Calculated properties

| crystal | symmetry | case | functional | remark | result |
|---|---|---|---|---|---|
| ScTiNi | Pnma | Ta substituting for Sc, 1 in 8 | N12 | - | density of states within about 0.4 eV of the Fermi level 0.948 states/eV per atom |
| PoHgSe2 | C2/m | sheet, 3 layers | LDA | - | electron affinity 4.70 eV |
| Ba2AgSbO6 | I4/m | (100) surface, 8.4 Å film | vdW-DF-cx | doubtful: the gap is so narrow that the bands may be crossed or inverted | theoretical band gap 0.10 eV |
| Hf₃CSb | Cmcm | boron incorporated on the carbon sublattice (B_{C}), site fraction 1/6 | HSE06 | - | substitution energy 0.59 eV |
| Fe₅Ge₃ | Im-3m | - | r²SCAN | doubtful | volume 12.3 Å³ per atom |
| Ba₂TiSnO₆ | Fm-3m | - | vdW-DF3-opt1 | - | shear modulus (Hill average) 104.6 GPa; Young's modulus (Hill average) 258.9 GPa; energy of mixing from BaTiO3 and BaSnO3 in the P4mm structure -9.275 meV/atom; Poisson's ratio (Hill average) 0.237; longitudinal speed of sound in a polycrystal 6.753 km/s; transverse speed of sound in a polycrystal 3.962 km/s |
| Rb2NaScBr6 | I4/m | neutral Br interstitial, 30-atom cell | r²SCAN | - | theoretical widest gap near the Fermi level 2.342 eV; theoretical gap between filled and empty levels 0.790 eV |
| NbCo4Al | F-43m | Cd substituting for Al, 1 in 4 | PBEsol+DMFT | - | largest lasting moment of a d shell in the paramagnet 0.326 μB; largest instantaneous moment of a d shell 1.759 μB |
| Zn₂WO₄ | C2/c | silver incorporated on the zinc sublattice (Ag_{Zn}), site fraction 1/8 | SCAN | - | theoretical widest gap near the Fermi level 0.611 eV; theoretical gap between filled and empty levels 0.000 eV |
| Cr₃GaC₂ | P6₃/mmc | molybdenum incorporated on the chromium sublattice (Mo_{Cr}) (6-fold site), site fraction 1/24 | r²SCAN | - | density of states within about 0.4 eV of the Fermi level 0.501 states/eV per atom; spin polarisation near the Fermi level 48.44 %; net spin moment of the cell 42.23 μB; largest spin moment on one atom 2.162 μB |
| SnPt₃S₂Se₆ | Pm | two-dimensional structure, number of layers: 1 | r2SCAN+D3(BJ)+SOC | doubtful | electron affinity 4.68 eV |
| EuFe₄Al₈ | I4/mmm | - | HISS | - | density of states within about 0.4 eV of the Fermi level 0.256 states/eV per atom; spin polarisation near the Fermi level -16.74 %; largest spin moment on one atom 6.851 μB |